Calculated properties

Q: What does HSE give for a (101)-oriented Ag1 Sn4 surface (space group P4/nbm) (t_film = 6.6 Å) (remark: doubtful: it includes the strain energy of another functional's geometry)?
A: The surface energy is 0.44 J/m².

Task: estimate the HSE result for a (010)-oriented Ge1 Ir6 Zn5 surface (space group Cmmm) (t_film = 19.1 Å) (remark: doubtful: it includes the strain energy of another functional's geometry).
Answer: surface energy 1.99 J/m²

Q: What does r²SCAN give for a (11-20)-oriented Mo1 Nb1 W4 surface (space group P3m1) (t_film = 4.5 Å)?
A: The surface energy is 3.18 J/m².

Task: estimate the SCAN+rVV10 result for a (010)-oriented C2 K1 Rb1 surface (space group Pnma) (t_film = 8.6 Å) (remark: doubtful: it includes the strain energy of another functional's geometry).
Answer: surface energy 0.34 J/m²

Task: estimate the HISS result for a (110)-oriented Rh5 W4 Zn1 surface (space group P4/mmm) (t_film = 3.9 Å) (remark: doubtful: it includes the strain energy of another functional's geometry).
Answer: surface energy 3.03 J/m²

Task: estimate the DFT-LDA result for a (11-20)-oriented Al3 As1 Ga1 P3 surface (space group P3m1) (t_film = 3.9 Å) (remark: doubtful: it includes the strain energy of another functional's geometry).
Answer: surface energy 0.80 J/m²

Task: estimate the GGA-PBEsol result for a (100)-oriented As2 S1 Ti5 surface (space group Pbam) (t_film = 10.2 Å).
Answer: surface energy 2.06 J/m²

Q: What does GGA-PBEsol give for a (001)-oriented Nb1 W1 surface (space group P4/nmm) (t_film = 6.5 Å)?
A: The surface energy is 3.27 J/m².

Task: estimate the DFT-LDA result for a (001)-oriented Mo1 Si6 Zr2 surface (space group C222) (t_film = 13.4 Å) (remark: doubtful: it includes the strain energy of another functional's geometry).
Answer: surface energy 2.01 J/m²

Q: What does HISS give for a (110)-oriented Ir1 Li1 Sb1 Sc1 surface (space group F-43m) (t_film = 6.8 Å) (remark: doubtful: it includes the strain energy of another functional's geometry)?
A: The surface energy is 1.20 J/m².

Q: What does HSE give for a (100)-oriented Al2 Mg1 Pt5 surface (space group I4/mmm) (t_film = 4.0 Å) (remark: doubtful: it includes the strain energy of another functional's geometry)?
A: The surface energy is 1.70 J/m².

Q: What does GGA-PBEsol give for the (11-20) surface of SrCaAg2As2 (space group P-3m1) (6.7 Å film)?
A: The surface energy is 0.96 J/m².

Task: estimate the DFT-LDA result for the (0001) surface of RhPd3As8 (space group R-3) (3.5 Å film) (remark: doubtful: it includes the strain energy of another functional's geometry).
Answer: surface energy 0.93 J/m²

Q: What does MS0 give for the (010) surface of Mg2CdS2Se (space group Cmc21) (3.6 Å film) (remark: doubtful: it includes the strain energy of another functional's geometry)?
A: The surface energy is 0.39 J/m².

Q: What does HISS give for the (001) surface of Ca2Pd2Au3 (space group C2/m) (6.4 Å film) (remark: doubtful: it includes the strain energy of another functional's geometry)?
A: The surface energy is 1.05 J/m².

Task: estimate the DFT-LDA result for a (100)-oriented Al1 Ba1 Si2 Zn1 surface (space group I-4m2) (t_film = 8.9 Å) (remark: doubtful: it includes the strain energy of another functional's geometry).
Answer: surface energy 0.86 J/m²